With DFT (PBEsol), we obtain for CoMoTiV (110) (space group #99) (8.5-Å-thick slab) a density of states N(E) averaged over approximately E_F ± 0.2 eV of 1.146 states/eV per atom.

With MS-PBEl, we obtain for CuLaRhZn (space group #160) a calculated band gap E_g of 0.0 eV.

With r2SCAN meta-GGA, we obtain for Hf2N4Zr (space group #63) a cell parameter a of 3.105 angstrom, a unit-cell parameter b of 10.36 angstrom and a lattice parameter c of 10.43 angstrom.

Calculations on Sc7Te (space group #63) with r2SCAN meta-GGA yield a density of states N(E) averaged over approximately E_F ± 0.4 eV of 1.202 states/eV per atom.

Calculations on a neutral Zn vacancy (site 2 of 6) in Zn6SeTe5 (space group Pm) (24-atom cell, from the pure elements) with PET-OMAD-S (machine-learned potential) yield an energy of formation of 2.3 eV.

Calculations on a lanthanum-on-strontium substitution in Pt3SnSr2 (space group #166) (1/8 substitution) with MS2 (remark: doubtful: it includes the strain energy of another functional's geometry) yield an energy of substitution of -0.7 eV.

Calculations on RuSn4 (space group Ccce) with DFT (PBEsol) yield a formation energy per atom of -0.1 eV per atom.

Calculations on a thin (100)-oriented layer of HfMgZn (approximately 8 Å thick) with WC yield a calculated band gap E_g of 0.0 eV.

With DFT (PBEsol), we obtain for Ga2In3Te5 (110) (space group #139) (12.1-Å-thick slab) a specific surface energy of 0.2 J/m².

Calculations on GaInPd2 (110) (space group #123) (4.3-Å-thick slab) with MVS yield a density of states N(E) averaged over approximately E_F ± 0.2 eV of 0.448 states/eV per atom.

With vdW-DF2, we obtain for a neutral yttrium monovacancy in a sheet of BrHIY (36-atom supercell) a net spin magnetization integrated over the cell of 3 μ_B.

Calculations on Al3RhSc3Sn2 (10-10) (space group #189) (12.0-Å-thick slab) with optB86b-vdW yield a density of states N(E) averaged over approximately E_F ± 0.2 eV of 0.520 states/eV per atom.

With GFN1-xTB (tight binding), we obtain for NbO12Ti5 (space group #12) a density of states N(E) averaged over approximately E_F ± 0.4 eV of 0.539 states/eV per atom.

With DFT (PBEsol), we obtain for a neutral Al vacancy (site 5 of 5) in In2Al5P3Sb4 (space group Cm) (42-atom cell) (remark: doubtful) a net spin magnetization integrated over the cell of 0.333 μ_B and a largest atomic spin magnetic moment of 0.044 μ_B.

Calculations on neutral interstitial hydrogen in AlHf9In2 (space group #123) (24-atom supercell) with HSE06 hybrid DFT yield a density of states N(E) averaged over approximately E_F ± 0.4 eV of 0.589 states/eV per atom.

With r2SCAN meta-GGA, we obtain for N2Ti5 (space group #2) a density of states N(E) averaged over approximately E_F ± 0.4 eV of 0.635 states/eV per atom.

Calculations on Bi substituting for Zr (next to 3 C and 3 N) in Hf5Zr2C3N4 (space group Cm) (1 in 6) with r2SCAN meta-GGA yield a density of states N(E) averaged over approximately E_F ± 0.4 eV of 0.219 states/eV per atom.

Calculations on a neutral Se interstitial in BaAl4Se7 (space group Pc) (24-atom cell, from the pure elements) with DFT-LDA (remark: doubtful: it includes the strain energy of another functional's geometry) yield an energy of formation of 0.9 eV.

With TASK, we obtain for a gallium-on-germanium substitution in Cl4Cs2F2Ge (space group #139) (1/4 substitution) a calculated maximum gap around the Fermi energy of 4.417 eV and a calculated occupied-unoccupied gap of 0.000 eV.

Calculations on a neutral N vacancy (site 4 of 4) in Ti4NbCN4 (space group R3m) (40-atom cell, from the pure elements) with r2SCAN meta-GGA yield an energy of formation of 2.3 eV.

Calculations on the (10-11) surface of Zr3O2 (space group R-3c) (9.2 Å film) with MS-PBEl (remark: doubtful: it includes the strain energy of another functional's geometry) yield a specific surface energy of 1.6 J/m².

With HSE06 hybrid DFT, we obtain for Mg2PbS3 (11-20) (space group #164) (9.5-Å-thick slab) an E_vac − E_CBM of 3.4 eV.

With HSE06 hybrid DFT, we obtain for neutral antisite boron on the nickel sublattice in BNi6Sn2 (space group #225) (36-atom supercell) a density of states N(E) averaged over approximately E_F ± 0.4 eV of 0.377 states/eV per atom.

Calculations on CdMgTe5Zn3 (010) (space group #8) (6.6-Å-thick slab) with WC yield a calculated band gap E_g of 2.0 eV.

With r²SCAN+SOC, we obtain for a neutral Cs vacancy in Cs2ZnF5 (space group P4/mmm) (32-atom cell, from the pure elements) an energy of formation of 7.0 eV.

Calculations on HfMgPt2Sr (100) (space group #119) (6.5-Å-thick slab) with r2SCAN meta-GGA yield a density of states N(E) averaged over approximately E_F ± 0.2 eV of 0.466 states/eV per atom.

With HSE06 hybrid DFT, we obtain for AuGaSe2 (010) (space group #33) (4.3-Å-thick slab) a calculated band gap E_g of 2.8 eV.

Calculations on double perovskite CuO6OsSr2 (100) (5.3-Å-thick slab) with r²SCAN+D3(BJ)-ATM yield a calculated band gap E_g of 0.7 eV.

With r2SCAN meta-GGA, we obtain for neutral antisite zinc on the yttrium sublattice (site 3 of 3) in GeN8Y6Zn (space group #111) (32-atom supercell) an average outward movement of the atoms coordinating the defect site of -0.140 angstrom and a maximum atomic displacement in the host lattice of 0.162 angstrom.

Calculations on Cd6SSe4Te (space group #5) with HSE06 hybrid DFT yield a formation energy per atom of -0.7 eV per atom.

Calculations on As2La3S (010) (space group #71) (9.0-Å-thick slab) with HSE06 hybrid DFT yield a work function Φ of 2.8 eV.

Calculations on Ca2O3Sr (10-10) (space group #164) (9.0-Å-thick slab) with HSE06 hybrid DFT yield an ionization energy of 3.5 eV.